First-principles data

Calculations on an O atom (bonded to C) of intact adsorbed CO2 on amorphous HfO2 with 6.7 F per nm² (coverage 0.84 per nm²) with PBEsol ΔSCF on r2SCAN+rVV10 geometries (remark: its lab check passed, but had no case like this; one small patch, and a learned potential made the glass; the surface is metastable, as it has a lower form; a bond of the surface opens; less sure, as electrons probably drifted into a level that the hole pulls down) yield a binding energy Eb of the oxygen 1s level with respect to the vacuum level of the surface without adsorbates (calibrated to one measured line) of 541.15 eV and an O 1s binding energy shift relative to the substrate peak of 5.38 eV.

With r2SCAN ΔSCF on r2SCAN+rVV10 geometries, we obtain for an O atom (in CH3O; bonded to C, and to Al of the surface; accepting an H bond from O) of reacted MeOH (split into CH3O (on Al) and H (on O)) on bare amorphous Al2O3 (coverage 0.90 per nm²) (remark: one small patch, and a learned potential made the glass; other products may be lower) a binding energy Eb of the oxygen 1s level with respect to the vacuum level of the surface without adsorbates (calibrated to one measured line) of 537.28 eV, an O 1s binding energy shift relative to the substrate peak of 0.41 eV, an initial-state contribution to the substrate-referenced oxygen 1s binding-energy shift of -0.11 eV and a screening component of the substrate-referenced oxygen 1s binding-energy shift of 0.52 eV.